First-principles data

AuScY2C (P4/mmm) | r²SCAN | avg. Bader vol. (Y) 16.2 Å3 | avg. Bader vol. (Sc) 12.5 Å3 | avg. Bader vol. (Au) 42.1 Å3 | avg. Bader vol. (C) 18.4 Å3
Sn4Ir2Rh (R-3m) | r²SCAN | R at λ = 450 nm 44 % | R at λ = 550 nm 45 % | R at λ = 633 nm 51 % | R at λ = 650 nm 51 %
Bi2Zr3HfP2 (P3m1) | r²SCAN | σ_abs/V for a small spherical nanoparticle in water at λ = 400–700 nm 12 μm²/μm³ | σ_abs/V for a small spherical nanoparticle in water at λ = 700–1350 nm 5.6 μm²/μm³
AlWTi3 (C2/m) | r²SCAN | Vzz at the W nucleus 9.21 ×10²¹ V/m² | electric field gradient asymmetry η at the tungsten nucleus 0.92 | Vzz at the Al nucleus 1.41 ×10²¹ V/m² | electric field gradient asymmetry η at the aluminum nucleus 0.00 | absolute value of the nuclear quadrupole coupling constant of aluminum 4.99 MHz | Al NQR frequency ν_NQR (highest line) 1.50 MHz
Ca3Pd3Ag (Cmcm) | r²SCAN | g(EF) 0.37 per eV per atom
RuCr3Nb4 (Pmmm) | r²SCAN | g(EF) 0.56 per eV per atom
MnK2CsCl5 (I4/mcm) | HSE | calculated electronic band gap 5.64 eV
RhNi2FeN (P4/mmm) | r²SCAN | volume per atom 10.8 A^3/atom
SnFe4Ti (F-43m) | r²SCAN | n(Sn 5p) per atom summed over filled states 3.2 | Sn 5p-band center vs. EF (occupied states) -4.07 eV
Pu2UIn3Te6 (C2/m) | r2SCAN+rVV10 | ⟨q_Bader⟩(In) 0.55 e | ⟨q_Bader⟩(U) 1.67 e | ⟨q_Bader⟩(Pu) 1.54 e | ⟨q_Bader⟩(Te) -1.07 e
FrHI4 (P-1) | r2SCAN+rVV10 | n(H 1s) per atom summed over filled states 0.7 | normalized first moment of the occupied H 1s projected density of states about the VBM -4.57 eV | n(I 5p) per atom summed over filled states 5.2 | normalized first moment of the occupied I 5p projected density of states about the VBM -1.44 eV
Cs2BaCu2F7 (I4/mmm) | r2SCAN+U | dNN(Cu–F) 1.99 Å | dNN(Ba–F) 2.78 Å | dNN(Cs–F) 3.04 Å
KLaFeC6N6 (P-31c) | r²SCAN | K/G 2.60 | compressional wave velocity 4.43 km/s | transverse acoustic velocity 2.23 km/s | mean acoustic wave velocity 2.50 km/s | Debye temperature TD 283 K | κL,min 0.71 W m⁻¹ K⁻¹
Ga4RuSc5 (P4/mmm) | r²SCAN | Vzz at the Ru nucleus 3.64 ×10²¹ V/m² | electric field gradient asymmetry η at the ruthenium nucleus 0.00 | absolute value of the nuclear quadrupole coupling constant of ruthenium 40.5 MHz | Ru NQR frequency ν_NQR (highest line) 12.2 MHz
Nb2TaIn2S6 (R32) | r2SCAN+rVV10 | S 3p-band center vs. EF (occupied states) -3.82 eV
Na2SrPuF8 (I-4m2) | r2SCAN+U | VBM offset between the two spin channels 1.23 eV | energy of the other spin channel's band edge above the conduction band minimum 1.00 eV
MnLaSe3 (P21/c) | r2SCAN+rVV10 | electron effective mass 0.56 m0
Cm4O3Br4 (Pmm2) | r2SCAN+rVV10 | in-plane effective mass of holes 2.1 m0 | density-of-states mass md* for holes 2.5 m0 | Nv at 300 K 1e+20 cm⁻³ | separation of the two highest valence bands in the VBM spin channel 2.99 eV | separation of the valence-band edges of the two spin channels 0.24 eV
C18H12CuIN6S2 (P-1) | r2SCAN+rVV10 | absolute value of the nuclear quadrupole coupling constant of iodine 452 MHz | I NQR frequency ν_NQR (highest line) 128 MHz
AuPm3O6 (P-1) | r2SCAN shifted to the HSE06 gap | refractive index in the long-wavelength limit 2.12 | electronic part of the relative permittivity (εel) 4.49 | refractive index at a wavelength of 589 nm 2.18 | birefringence in the long-wavelength limit 0.253 | birefringence at a wavelength of 589 nm 0.298 | Abbe number Vd 25
CrCu3S4 (P-43m) | r²SCAN | n(Cu 3d) per atom summed over filled states 9.6 | Cu 3d-band center vs. EF (occupied states) -2.72 eV | n(Cr 3d) per atom summed over filled states 5.1 | Cr 3d-band center vs. EF (occupied states) -3.10 eV | n(S 3p) per atom summed over filled states 4.7 | S 3p-band center vs. EF (occupied states) -4.05 eV
RhIr3Ga4 (P4/mmm) | r²SCAN | elastic stiffness C11 335 GPa | elastic stiffness C12 183 GPa | elastic stiffness C13 193 GPa | elastic stiffness C33 317 GPa | elastic stiffness C44 75.3 GPa | elastic stiffness C66 38.8 GPa
Zn3Ru4Nb2 (P-3m1) | r²SCAN | volume per atom 14.5 A^3/atom
Pd3Ag2Al (Cmmm) | r²SCAN | dNN(Pd–Al) 2.60 Å | dNN(Pd–Ag) 2.67 Å
BaGa2P4O14 (P-1) | r²SCAN | K/G 1.30 | compressional wave velocity 5.93 km/s | transverse acoustic velocity 3.66 km/s | mean acoustic wave velocity 4.03 km/s | Debye temperature TD 510 K | κL,min 1.3 W m⁻¹ K⁻¹
RuNiFeTa (Pmmm) | r²SCAN | resistivity–mean free path product along the worst axis 13.5 ×10⁻¹⁶ Ω m² | transport spin polarization -41 %
L11 PtCo (R-3m) | r²SCAN | orbital-resolved DOS at EF for Co 3d (eV⁻¹ per Co atom) 1.13 | orbital-resolved DOS at EF for Pt 5d (eV⁻¹ per Pt atom) 0.46
InAg2BSe4 (I-4) | r2SCAN shifted to the HSE06 gap | ordinary-ray index of refraction at a wavelength of 589 nm 3.14 | index of refraction along c at a wavelength of 589 nm 3.09
CoK3F6 (C2/m) | HSE | calculated minimum direct energy gap 4.18 eV
CmTeCl (P4/nmm) | r2SCAN+rVV10 | volume per atom 26.3 A^3/atom
SbS2 (P21), Mössbauer signal from 121Sb nuclei | r2SCAN+rVV10 | mean isomer shift δ with respect to InSb -5.67 mm/s
PdRhLa2Ge4 (Amm2) | r²SCAN | volume per atom 20.9 A^3/atom